Relaxed structures from a DFT study of P at the coincidence interface of Ru(0001) with two sheets of graphene

They can include metastable forms and reference structures, such as a clean host or a free molecule. Learned potentials proposed many of the starting structures, and made any amorphous part.

A periodic cell (PRu95), relaxed in r2SCAN+rVV10:
96
Lattice="10.7872 0 0 -5.3936 9.342 0 0 0 12.7525" pbc="T T T"
P -0.001 1.551 1.062
Ru 2.712 1.569 1.062
Ru 5.392 1.556 1.062
Ru 8.073 1.569 1.061
Ru -1.369 3.896 1.061
Ru 1.366 3.897 1.061
Ru 4.042 3.891 1.061
Ru 6.741 3.891 1.062
Ru -2.697 6.228 1.061
Ru -0.001 6.226 1.061
Ru 2.694 6.228 1.062
Ru 5.392 6.229 1.062
Ru -4.052 8.543 1.062
Ru 4.048 8.543 1.061
Ru -1.349 8.563 1.061
Ru 1.346 8.562 1.061
Ru 1.338 0.784 3.18
Ru 4.045 0.778 3.188
Ru 6.739 0.778 3.188
Ru 9.446 0.785 3.178
Ru -0.002 3.104 3.179
Ru 2.698 3.117 3.19
Ru 5.391 3.114 3.191
Ru 8.083 3.116 3.189
Ru 4.043 5.45 3.191
Ru -1.352 5.451 3.188
Ru 1.348 5.451 3.188
Ru 6.74 5.45 3.191
Ru -2.698 7.784 3.188
Ru -0.003 7.785 3.188
Ru 2.694 7.784 3.188
Ru 5.391 7.779 3.191
Ru -0.002 1.557 5.3
Ru 2.694 1.555 5.311
Ru 5.392 1.556 5.315
Ru 8.089 1.555 5.311
Ru -1.35 3.891 5.31
Ru 1.345 3.892 5.311
Ru 4.04 3.89 5.312
Ru 6.742 3.89 5.312
Ru -2.698 6.228 5.315
Ru -0.002 6.226 5.312
Ru 2.694 6.228 5.314
Ru 5.391 6.23 5.313
Ru -4.046 8.563 5.311
Ru -1.351 8.563 5.312
Ru 1.346 8.563 5.312
Ru 4.042 8.564 5.31
Ru 1.343 0.78 7.438
Ru 4.044 0.78 7.438
Ru 6.739 0.78 7.438
Ru 9.439 0.78 7.437
Ru -0.003 3.111 7.438
Ru 2.691 3.112 7.438
Ru 5.392 3.115 7.437
Ru 8.091 3.112 7.437
Ru -1.352 5.449 7.438
Ru 1.348 5.449 7.438
Ru 4.043 5.449 7.437
Ru 6.74 5.449 7.437
Ru -2.7 7.785 7.438
Ru -0.003 7.785 7.438
Ru 2.696 7.785 7.437
Ru 5.391 7.788 7.438
Ru -0.002 1.556 9.575
Ru 2.695 1.555 9.564
Ru 5.391 1.556 9.56
Ru 8.089 1.555 9.565
Ru -1.349 3.891 9.565
Ru 1.345 3.891 9.565
Ru 4.041 3.89 9.563
Ru 6.743 3.89 9.564
Ru -2.698 6.228 9.56
Ru -0.002 6.226 9.563
Ru 2.694 6.228 9.561
Ru 5.392 6.23 9.563
Ru -4.046 8.563 9.565
Ru -1.35 8.563 9.563
Ru 1.347 8.563 9.563
Ru 4.043 8.564 9.565
Ru 1.338 0.785 11.696
Ru 4.045 0.778 11.686
Ru 6.738 0.778 11.687
Ru 9.446 0.784 11.696
Ru -0.002 3.104 11.696
Ru 2.699 3.116 11.685
Ru 5.391 3.114 11.684
Ru 8.084 3.116 11.686
Ru -1.351 5.451 11.687
Ru 1.348 5.45 11.687
Ru 4.043 5.45 11.684
Ru 6.74 5.45 11.684
Ru -2.698 7.784 11.687
Ru -0.002 7.785 11.687
Ru 2.695 7.784 11.687
Ru 5.391 7.779 11.685

A periodic cell (PRu96), relaxed in r2SCAN+rVV10:
97
Lattice="10.7872 0 0 -5.3936 9.342 0 0 0 12.7525" pbc="T T T"
Ru 2.516 6.133 0.944
Ru 5.574 6.134 0.945
Ru 4.046 8.78 0.943
Ru -0.002 1.581 1.066
Ru 2.694 1.568 1.067
Ru 5.396 1.568 1.066
Ru 8.093 1.581 1.066
Ru -1.348 3.901 1.067
Ru 1.334 3.896 1.066
Ru 4.045 3.868 1.053
Ru 6.756 3.895 1.066
Ru -2.684 6.228 1.066
Ru -0.012 6.227 1.066
Ru -4.016 8.589 1.052
Ru -1.349 8.57 1.065
Ru 1.318 8.589 1.052
P 4.045 7.016 2.132
Ru 1.362 0.794 3.199
Ru 4.044 0.788 3.197
Ru 6.727 0.794 3.198
Ru 9.438 0.822 3.212
Ru 0.002 3.122 3.198
Ru 2.698 3.109 3.198
Ru 5.39 3.108 3.199
Ru 8.087 3.121 3.199
Ru 1.318 5.442 3.213
Ru 6.771 5.442 3.212
Ru -1.349 5.462 3.199
Ru -2.686 7.805 3.199
Ru -0.014 7.804 3.198
Ru 4.043 5.252 3.321
Ru 2.516 7.898 3.32
Ru 5.573 7.898 3.32
Ru 0.002 1.572 5.328
Ru 2.697 1.566 5.333
Ru 5.392 1.565 5.334
Ru 8.088 1.572 5.329
Ru -1.349 3.901 5.312
Ru 1.344 3.897 5.329
Ru 6.745 3.896 5.328
Ru -2.691 6.237 5.329
Ru -0.006 6.236 5.329
Ru -1.349 8.574 5.334
Ru 4.045 3.861 5.397
Ru 2.682 6.228 5.358
Ru 5.408 6.228 5.357
Ru -4.01 8.594 5.397
Ru 1.313 8.593 5.397
Ru 4.045 8.59 5.357
Ru 9.438 0.796 7.445
Ru -0.003 3.125 7.444
Ru 8.092 3.125 7.444
Ru -1.349 5.456 7.443
Ru 1.34 5.455 7.446
Ru 6.748 5.455 7.446
Ru 1.351 0.797 7.455
Ru 4.044 0.788 7.454
Ru 6.739 0.797 7.455
Ru 2.689 3.117 7.455
Ru 5.4 3.116 7.455
Ru 4.045 5.458 7.454
Ru -2.688 7.792 7.455
Ru -0.01 7.793 7.455
Ru 2.695 7.795 7.453
Ru 5.393 7.795 7.454
Ru 0.007 1.573 9.562
Ru 2.699 1.565 9.573
Ru 5.391 1.565 9.573
Ru 8.083 1.573 9.562
Ru -1.349 3.901 9.563
Ru 1.345 3.892 9.562
Ru 4.045 3.893 9.571
Ru 6.744 3.892 9.562
Ru -2.688 6.239 9.561
Ru -0.01 6.24 9.562
Ru 2.696 6.236 9.563
Ru 5.394 6.236 9.563
Ru -4.038 8.576 9.57
Ru -1.348 8.576 9.573
Ru 1.341 8.577 9.571
Ru 4.045 8.574 9.563
Ru 9.438 0.829 11.619
Ru 1.312 5.438 11.619
Ru 6.777 5.438 11.62
Ru 1.352 0.793 11.688
Ru 4.045 0.789 11.705
Ru 6.738 0.793 11.689
Ru -0.002 3.124 11.684
Ru 2.694 3.117 11.689
Ru 5.395 3.118 11.688
Ru 8.091 3.124 11.683
Ru 4.045 5.442 11.66
Ru -1.349 5.457 11.683
Ru -2.692 7.795 11.688
Ru -0.006 7.795 11.688
Ru 2.681 7.803 11.66
Ru 5.408 7.803 11.659

A periodic cell (C64PRu90), relaxed in r2SCAN+rVV10 with the first 45 atoms held:
155
Lattice="9.4387 2.3355 0 -6.7419 7.0064 0 -5.3935 1.557 21.6788" pbc="T T T"
C 0.652 2.34 15.32
C -6.762 7.011 15.32
C -4.403 7.597 15.32
C -5.752 7.985 15.275
C -1.706 1.754 15.358
C -3.054 2.145 15.386
C -0.696 2.728 15.373
C 3.01 2.925 15.358
C 1.661 3.314 15.373
C -3.391 3.509 15.397
C 5.372 3.507 15.397
C -4.739 3.899 15.386
C 4.023 3.898 15.386
C -5.076 5.262 15.358
C 3.686 5.261 15.397
C -6.424 5.65 15.373
C -4.065 6.236 15.373
C -8.11 7.398 15.373
C -3.393 8.57 15.373
C -1.033 4.089 15.487
C -2.381 4.481 15.474
C 1.326 4.673 15.488
C 2.339 5.649 15.474
C -2.72 5.847 15.488
C 2.005 7.013 15.487
C -2.046 8.182 15.487
C 0.319 8.764 15.488
C -1.033 9.153 15.474
C -0.021 5.062 15.56
C -0.358 6.428 15.624
C -1.71 6.819 15.56
C 0.657 7.403 15.56
Ru -3.054 1.765 18.671
Ru -7.096 4.091 18.667
Ru -4.411 4.089 18.671
Ru -1.71 4.089 18.667
Ru 1.001 4.087 18.668
Ru 3.694 4.088 18.671
Ru -8.449 6.44 18.668
Ru -5.756 6.429 18.675
Ru -3.065 6.421 18.668
Ru -0.358 6.428 18.653
Ru -7.097 8.766 18.675
Ru -4.402 8.759 18.675
Ru -1.707 8.768 18.667
Ru -0.357 0.203 1.166
Ru -1.707 2.54 1.163
Ru 0.992 2.54 1.165
Ru 3.69 2.54 1.167
Ru 6.384 2.541 1.166
Ru -3.053 4.872 1.162
Ru -0.357 4.875 1.179
Ru 2.341 4.874 1.161
Ru 5.037 4.874 1.16
Ru -4.402 7.211 1.165
Ru -1.703 7.211 1.162
Ru 0.991 7.209 1.162
Ru 3.69 7.208 1.165
Ru 0.995 0.981 3.299
Ru -3.053 3.317 3.304
Ru -0.356 3.318 3.297
Ru 2.34 3.319 3.3
Ru 5.038 3.319 3.303
Ru 7.732 3.316 3.295
Ru -4.403 5.653 3.292
Ru -1.703 5.653 3.296
Ru 0.994 5.654 3.297
Ru 3.692 5.652 3.295
Ru -3.054 7.991 3.296
Ru -0.356 7.989 3.301
Ru 2.343 7.991 3.295
Ru -1.714 2.54 5.421
Ru 1.006 2.54 5.423
Ru 3.68 2.543 5.44
Ru 6.389 2.534 5.438
Ru -3.065 4.864 5.419
Ru -0.354 4.875 5.437
Ru 2.354 4.863 5.42
Ru 5.044 4.879 5.436
Ru -7.097 7.213 5.428
Ru -4.398 7.207 5.428
Ru -1.699 7.223 5.418
Ru 0.99 7.225 5.417
Ru 3.689 7.209 5.432
Ru -0.36 3.311 7.534
Ru -1.72 5.661 7.529
Ru 1.017 5.658 7.531
Ru -5.753 7.993 7.55
Ru -1.7 0.987 7.563
Ru -3.04 3.321 7.572
Ru 2.336 3.314 7.579
Ru 5.036 3.308 7.56
Ru -4.399 5.657 7.564
Ru 3.684 5.659 7.561
Ru -3.044 7.992 7.56
Ru -0.352 7.988 7.581
Ru 2.345 7.979 7.559
P -0.35 4.917 9.367
Ru -1.713 2.542 9.646
Ru 0.958 2.549 9.646
Ru 2.353 4.848 9.646
Ru -5.709 4.862 9.639
Ru -3.062 4.878 9.63
Ru 5.023 4.88 9.578
Ru -7.108 7.167 9.598
Ru -1.697 7.203 9.604
Ru 0.997 7.184 9.607
Ru -4.396 7.258 9.592
Ru -0.321 9.576 9.621
Ru 3.725 2.51 9.652
C -4.482 2.493 11.802
C 5.296 3.447 11.844
C -5.499 6.569 11.808
C -6.87 6.956 11.839
C -4.463 7.53 11.826
C -1.785 1.724 11.913
C 0.574 2.323 11.945
C 2.932 2.88 11.868
C -5.161 5.203 11.867
C 3.586 5.217 11.917
C -9.542 7.715 11.908
C -7.181 8.336 11.879
C -4.825 8.914 11.854
C -2.462 9.468 11.904
C -3.456 3.469 11.982
C -6.192 4.247 11.988
C 2.567 4.26 11.979
C -3.783 4.825 12.006
C -2.104 3.084 12.095
C -7.874 5.985 12.162
C 1.9 6.966 12.236
C -3.122 7.142 12.154
C -2.119 8.109 12.196
C 0.225 8.704 12.23
C 0.239 3.662 12.317
C 1.24 4.633 12.335
C -2.783 5.788 12.282
C -1.103 4.041 12.397
C -0.78 7.738 12.419
C -1.45 5.398 12.515
C 0.908 5.99 12.472
C -0.441 6.378 12.573
Ru -4.403 2.536 20.718
Ru -1.708 2.54 20.714
Ru -5.753 4.873 20.712
Ru -3.054 4.871 20.71
Ru -0.357 4.874 20.706
Ru 2.341 4.872 20.711
Ru -9.797 7.209 20.712
Ru -7.099 7.206 20.71
Ru -4.404 7.203 20.71
Ru -1.704 7.207 20.706
Ru 0.989 7.207 20.707
Ru -5.75 9.546 20.712
Ru -3.05 9.542 20.714

A periodic cell (C64PRu90), relaxed in r2SCAN+rVV10 with the first 45 atoms held:
155
Lattice="9.4387 2.3355 0 -6.7419 7.0064 0 -5.3935 1.557 21.6788" pbc="T T T"
C 0.652 2.34 15.32
C -6.762 7.011 15.32
C -4.403 7.597 15.32
C -5.752 7.985 15.275
C -1.706 1.754 15.358
C -3.054 2.145 15.386
C -0.696 2.728 15.373
C 3.01 2.925 15.358
C 1.661 3.314 15.373
C -3.391 3.509 15.397
C 5.372 3.507 15.397
C -4.739 3.899 15.386
C 4.023 3.898 15.386
C -5.076 5.262 15.358
C 3.686 5.261 15.397
C -6.424 5.65 15.373
C -4.065 6.236 15.373
C -8.11 7.398 15.373
C -3.393 8.57 15.373
C -1.033 4.089 15.487
C -2.381 4.481 15.474
C 1.326 4.673 15.488
C 2.339 5.649 15.474
C -2.72 5.847 15.488
C 2.005 7.013 15.487
C -2.046 8.182 15.487
C 0.319 8.764 15.488
C -1.033 9.153 15.474
C -0.021 5.062 15.56
C -0.358 6.428 15.624
C -1.71 6.819 15.56
C 0.657 7.403 15.56
Ru -3.054 1.765 18.671
Ru -7.096 4.091 18.667
Ru -4.411 4.089 18.671
Ru -1.71 4.089 18.667
Ru 1.001 4.087 18.668
Ru 3.694 4.088 18.671
Ru -8.449 6.44 18.668
Ru -5.756 6.429 18.675
Ru -3.065 6.421 18.668
Ru -0.358 6.428 18.653
Ru -7.097 8.766 18.675
Ru -4.402 8.759 18.675
Ru -1.707 8.768 18.667
Ru -0.349 0.201 1.163
Ru -1.698 2.537 1.159
Ru 1.002 2.537 1.168
Ru 3.697 2.538 1.164
Ru 6.392 2.536 1.163
Ru -3.044 4.871 1.175
Ru -0.35 4.871 1.162
Ru 2.35 4.871 1.161
Ru 5.045 4.872 1.157
Ru -4.391 7.208 1.163
Ru -1.697 7.207 1.161
Ru 1.002 7.206 1.163
Ru 3.699 7.204 1.163
Ru 1.006 0.98 3.294
Ru -3.039 3.313 3.296
Ru -0.344 3.313 3.295
Ru 2.355 3.315 3.301
Ru 5.049 3.313 3.293
Ru 7.748 3.311 3.294
Ru -4.386 5.649 3.292
Ru -1.691 5.648 3.296
Ru 1.01 5.649 3.292
Ru 3.704 5.648 3.301
Ru -3.039 7.986 3.301
Ru -0.34 7.987 3.289
Ru 2.353 7.982 3.292
Ru -1.674 2.531 5.413
Ru 1.003 2.536 5.435
Ru 3.709 2.531 5.437
Ru 6.406 2.535 5.429
Ru -3.035 4.867 5.433
Ru -0.323 4.858 5.414
Ru 2.369 4.875 5.435
Ru 5.044 4.866 5.421
Ru -7.078 7.202 5.422
Ru -4.376 7.214 5.415
Ru -1.687 7.224 5.414
Ru 1.01 7.202 5.426
Ru 3.701 7.192 5.421
Ru -1.689 0.977 7.546
Ru -3.032 3.295 7.533
Ru -4.385 5.656 7.525
Ru -1.661 5.656 7.521
Ru -5.717 7.986 7.543
Ru -0.34 3.308 7.563
Ru 2.355 3.31 7.561
Ru 5.07 3.309 7.566
Ru 1.013 5.645 7.567
Ru 3.72 5.654 7.58
Ru -3.03 7.984 7.567
Ru -0.326 7.973 7.562
Ru 2.372 7.978 7.551
P -2.996 4.882 9.354
Ru -1.706 2.515 9.624
Ru 1.024 2.509 9.646
Ru 3.757 2.546 9.614
Ru -0.345 4.864 9.608
Ru 2.337 4.855 9.602
Ru 5.057 4.888 9.648
Ru -7.068 7.225 9.557
Ru -4.372 7.233 9.617
Ru -1.674 7.188 9.594
Ru 1.079 7.178 9.613
Ru -0.336 9.495 9.631
Ru -5.703 4.869 9.655
C 1.689 2.189 11.841
C 2.704 3.167 11.817
C -8.101 6.275 11.846
C -7.069 7.254 11.76
C -3.026 1.033 11.874
C -0.67 1.631 11.86
C -2.011 2.038 11.935
C 0.344 2.608 11.93
C 4.05 2.754 11.857
C 5.064 3.762 11.868
C -6.392 4.536 11.917
C 2.347 4.547 11.859
C 3.381 5.51 11.901
C -5.706 6.852 11.923
C 1.662 7.247 11.924
C -0.019 9 11.928
C -4.692 2.794 11.956
C -4.691 7.812 11.961
C -5.366 5.491 12.06
C 0 3.967 12.199
C 1.004 4.933 12.166
C 0.667 6.289 12.246
C -1.02 8.027 12.235
C -2.358 8.406 12.181
C -2.35 3.373 12.295
C -3.692 3.756 12.294
C -3.363 7.434 12.276
C -1.342 4.339 12.427
C -4.035 5.106 12.366
C -0.672 6.676 12.429
C -1.68 5.7 12.549
C -3.032 6.083 12.484
Ru -4.399 2.536 20.717
Ru -1.703 2.539 20.714
Ru -5.748 4.868 20.712
Ru -3.05 4.869 20.711
Ru -0.353 4.872 20.704
Ru 2.344 4.87 20.711
Ru -9.79 7.206 20.709
Ru -7.1 7.205 20.709
Ru -4.397 7.205 20.712
Ru -1.701 7.205 20.705
Ru 0.993 7.208 20.704
Ru -5.745 9.544 20.712
Ru -3.047 9.541 20.713

A periodic cell (C64PRu90), relaxed in r2SCAN+rVV10 with the first 45 atoms held:
155
Lattice="9.4387 2.3355 0 -6.7419 7.0064 0 -5.3935 1.557 21.6788" pbc="T T T"
C 0.652 2.34 15.32
C -6.762 7.011 15.32
C -4.403 7.597 15.32
C -5.752 7.985 15.275
C -1.706 1.754 15.358
C -3.054 2.145 15.386
C -0.696 2.728 15.373
C 3.01 2.925 15.358
C 1.661 3.314 15.373
C -3.391 3.509 15.397
C 5.372 3.507 15.397
C -4.739 3.899 15.386
C 4.023 3.898 15.386
C -5.076 5.262 15.358
C 3.686 5.261 15.397
C -6.424 5.65 15.373
C -4.065 6.236 15.373
C -8.11 7.398 15.373
C -3.393 8.57 15.373
C -1.033 4.089 15.487
C -2.381 4.481 15.474
C 1.326 4.673 15.488
C 2.339 5.649 15.474
C -2.72 5.847 15.488
C 2.005 7.013 15.487
C -2.046 8.182 15.487
C 0.319 8.764 15.488
C -1.033 9.153 15.474
C -0.021 5.062 15.56
C -0.358 6.428 15.624
C -1.71 6.819 15.56
C 0.657 7.403 15.56
Ru -3.054 1.765 18.671
Ru -7.096 4.091 18.667
Ru -4.411 4.089 18.671
Ru -1.71 4.089 18.667
Ru 1.001 4.087 18.668
Ru 3.694 4.088 18.671
Ru -8.449 6.44 18.668
Ru -5.756 6.429 18.675
Ru -3.065 6.421 18.668
Ru -0.358 6.428 18.653
Ru -7.097 8.766 18.675
Ru -4.402 8.759 18.675
Ru -1.707 8.768 18.667
Ru -0.357 0.202 1.166
Ru -1.708 2.537 1.162
Ru 0.99 2.537 1.166
Ru 3.687 2.539 1.162
Ru 6.384 2.538 1.159
Ru -3.055 4.872 1.16
Ru -0.358 4.873 1.164
Ru 2.34 4.873 1.159
Ru 5.036 4.873 1.166
Ru -4.403 7.209 1.166
Ru -1.706 7.208 1.164
Ru 0.991 7.208 1.164
Ru 3.689 7.207 1.162
Ru 0.991 0.981 3.307
Ru -3.056 3.315 3.295
Ru -0.357 3.314 3.293
Ru 2.339 3.317 3.295
Ru 5.037 3.318 3.295
Ru 7.732 3.315 3.295
Ru 3.689 5.649 3.295
Ru -4.401 5.652 3.296
Ru -1.705 5.653 3.293
Ru 0.989 5.651 3.294
Ru -3.056 7.988 3.293
Ru -0.356 7.985 3.294
Ru 2.341 7.988 3.293
Ru -1.702 2.526 5.419
Ru 0.995 2.544 5.433
Ru 3.675 2.539 5.419
Ru 6.403 2.535 5.417
Ru -3.061 4.89 5.417
Ru -0.362 4.87 5.425
Ru 2.329 4.858 5.418
Ru 5.036 4.873 5.431
Ru -7.107 7.208 5.433
Ru -4.399 7.201 5.434
Ru -1.706 7.213 5.425
Ru 0.996 7.206 5.425
Ru 3.696 7.217 5.419
Ru -3.034 3.339 7.522
Ru 5.047 3.286 7.522
Ru 3.657 5.656 7.523
Ru -5.75 7.986 7.545
Ru -1.703 0.978 7.575
Ru -0.379 3.306 7.556
Ru 2.337 3.312 7.576
Ru -1.704 5.65 7.567
Ru -4.403 5.653 7.575
Ru 0.991 5.652 7.567
Ru -3.051 8.01 7.557
Ru -0.358 7.984 7.567
Ru 2.359 7.971 7.557
P 5.037 4.875 9.3
Ru 0.927 2.545 9.608
Ru -3.051 4.906 9.618
Ru -0.345 4.871 9.58
Ru 2.309 4.854 9.619
Ru -7.075 7.149 9.605
Ru -1.713 7.197 9.58
Ru 0.987 7.217 9.582
Ru -4.364 7.259 9.607
Ru -0.329 9.524 9.618
Ru -1.761 2.535 9.676
Ru 3.719 2.584 9.68
Ru -5.721 4.824 9.68
C 0.647 2.379 11.843
C -5.425 6.621 11.819
C -6.799 7.01 11.837
C -4.389 7.586 11.842
C -7.118 8.39 11.821
C -4.741 8.971 11.82
C -1.728 1.775 11.942
C 3.016 2.94 11.936
C -5.087 5.254 11.939
C -2.046 3.138 12.096
C -6.11 4.297 12.078
C 2.664 4.317 12.066
C -3.719 4.87 12.082
C -9.487 7.788 12.071
C -2.385 9.54 12.08
C -4.413 2.544 12.21
C -3.401 3.513 12.186
C 5.359 3.521 12.177
C 0.312 3.733 12.17
C 3.682 5.271 12.173
C -7.805 6.042 12.157
C -3.05 7.199 12.169
C -1.028 4.113 12.276
C 1.316 4.701 12.268
C -2.714 5.846 12.277
C 1.974 7.027 12.256
C -2.05 8.17 12.265
C 0.293 8.764 12.262
C -1.374 5.462 12.47
C 0.979 6.053 12.459
C -0.709 7.796 12.459
C -0.368 6.437 12.564
Ru -4.403 2.536 20.715
Ru -1.707 2.539 20.712
Ru -5.753 4.87 20.712
Ru -3.055 4.87 20.709
Ru -0.358 4.875 20.704
Ru 2.341 4.872 20.709
Ru -9.798 7.208 20.709
Ru -7.102 7.207 20.712
Ru -4.402 7.205 20.712
Ru -1.703 7.205 20.704
Ru 0.987 7.206 20.704
Ru -5.75 9.544 20.712
Ru -3.052 9.541 20.712

A periodic cell (C64PRu90), relaxed in r2SCAN+rVV10 with the first 45 atoms held:
155
Lattice="9.4387 2.3355 0 -6.7419 7.0064 0 -5.3935 1.557 21.6788" pbc="T T T"
C 0.652 2.34 15.32
C -6.762 7.011 15.32
C -4.403 7.597 15.32
C -5.752 7.985 15.275
C -1.706 1.754 15.358
C -3.054 2.145 15.386
C -0.696 2.728 15.373
C 3.01 2.925 15.358
C 1.661 3.314 15.373
C -3.391 3.509 15.397
C 5.372 3.507 15.397
C -4.739 3.899 15.386
C 4.023 3.898 15.386
C -5.076 5.262 15.358
C 3.686 5.261 15.397
C -6.424 5.65 15.373
C -4.065 6.236 15.373
C -8.11 7.398 15.373
C -3.393 8.57 15.373
C -1.033 4.089 15.487
C -2.381 4.481 15.474
C 1.326 4.673 15.488
C 2.339 5.649 15.474
C -2.72 5.847 15.488
C 2.005 7.013 15.487
C -2.046 8.182 15.487
C 0.319 8.764 15.488
C -1.033 9.153 15.474
C -0.021 5.062 15.56
C -0.358 6.428 15.624
C -1.71 6.819 15.56
C 0.657 7.403 15.56
Ru -3.054 1.765 18.671
Ru -7.096 4.091 18.667
Ru -4.411 4.089 18.671
Ru -1.71 4.089 18.667
Ru 1.001 4.087 18.668
Ru 3.694 4.088 18.671
Ru -8.449 6.44 18.668
Ru -5.756 6.429 18.675
Ru -3.065 6.421 18.668
Ru -0.358 6.428 18.653
Ru -7.097 8.766 18.675
Ru -4.402 8.759 18.675
Ru -1.707 8.768 18.667
Ru -0.354 0.198 1.16
Ru -1.703 2.534 1.174
Ru 0.994 2.534 1.161
Ru 3.692 2.535 1.159
Ru 6.387 2.535 1.159
Ru -3.049 4.869 1.157
Ru -0.355 4.868 1.159
Ru 2.346 4.869 1.16
Ru 5.041 4.868 1.156
Ru -4.397 7.204 1.167
Ru -1.702 7.205 1.164
Ru 0.994 7.204 1.162
Ru 3.692 7.204 1.158
Ru 0.996 0.974 3.294
Ru -3.047 3.309 3.289
Ru -0.351 3.309 3.293
Ru 2.349 3.309 3.29
Ru 5.043 3.309 3.298
Ru 7.739 3.31 3.293
Ru -4.396 5.647 3.291
Ru -1.7 5.646 3.297
Ru 0.999 5.648 3.288
Ru 3.692 5.643 3.288
Ru -3.047 7.981 3.299
Ru -0.353 7.979 3.29
Ru 2.347 7.978 3.292
Ru -1.698 2.528 5.43
Ru 1.013 2.516 5.411
Ru 3.704 2.534 5.43
Ru 6.382 2.527 5.417
Ru -3.04 4.875 5.411
Ru -0.352 4.881 5.411
Ru 2.346 4.861 5.423
Ru 5.034 4.852 5.414
Ru -7.079 7.198 5.412
Ru -4.403 7.201 5.432
Ru -1.695 7.196 5.433
Ru 0.999 7.201 5.424
Ru 3.698 7.196 5.42
Ru -1.7 0.958 7.528
Ru -3.057 3.315 7.52
Ru -0.324 3.31 7.519
Ru -4.383 5.642 7.543
Ru 2.342 7.976 7.541
Ru 2.342 3.306 7.556
Ru 5.058 3.31 7.568
Ru -1.694 5.642 7.571
Ru 1.005 5.631 7.556
Ru 3.701 5.639 7.551
Ru -5.747 7.971 7.562
Ru -3.049 7.969 7.552
Ru -0.339 7.976 7.563
P -1.679 2.56 9.348
Ru 1.006 2.504 9.625
Ru 3.677 2.52 9.576
Ru -0.346 4.834 9.588
Ru 2.403 4.84 9.611
Ru -5.735 4.89 9.563
Ru -3.037 4.874 9.606
Ru 5.046 4.862 9.629
Ru 0.993 7.145 9.619
Ru -7.121 7.182 9.618
Ru -4.374 7.165 9.642
Ru -1.653 7.217 9.617
Ru -0.351 9.555 9.648
C -5.748 5.02 11.781
C -6.098 6.403 11.829
C 2.656 6.387 11.829
C -2.72 7.941 11.816
C -3.072 9.322 11.804
C 4.7 3.285 11.9
C 4.371 4.645 11.925
C 2.987 5.023 11.886
C -7.441 6.814 11.907
C 1.293 6.774 11.903
C -3.736 6.959 11.855
C -5.084 7.379 11.862
C -1.378 7.532 11.888
C 0.983 8.149 11.873
C -0.364 8.541 11.882
C 2.311 2.706 12.011
C -4.392 4.625 12.018
C -5.441 8.753 12.041
C -0.681 9.908 11.983
C -4.054 3.267 12.14
C 1.973 4.066 12.109
C -3.384 5.588 12.067
C 0.292 5.806 12.23
C -1.047 6.186 12.237
C -2.377 1.527 12.302
C -0.034 2.117 12.331
C 0.636 4.45 12.342
C -7.778 8.153 12.264
C -2.722 2.879 12.404
C -2.052 5.215 12.352
C -0.367 3.473 12.483
C -1.718 3.857 12.507
Ru -4.4 2.534 20.715
Ru -1.705 2.536 20.712
Ru -5.754 4.866 20.711
Ru -3.053 4.869 20.711
Ru -0.356 4.871 20.705
Ru 2.342 4.872 20.708
Ru -9.796 7.208 20.71
Ru -7.101 7.206 20.711
Ru -4.4 7.203 20.71
Ru -1.703 7.203 20.705
Ru 0.993 7.203 20.703
Ru -5.748 9.542 20.709
Ru -3.05 9.539 20.712
